Simulation summary

Within r2SCAN meta-GGA, monoclinic Y₄ZrRuRhN (space group Cc) is found to have a phonon-limited resistivity at 300 K along the most conductive direction (r2SCAN, with any spin-orbit correction) of 134.96 μΩ-cm.
rhombohedral CoNiSi₄ (space group R3̄m) was studied in r2SCAN meta-GGA, where its phonon-limited resistivity at 300 K along the most conductive direction (r2SCAN, with any spin-orbit correction) equals 6.32 μΩ-cm.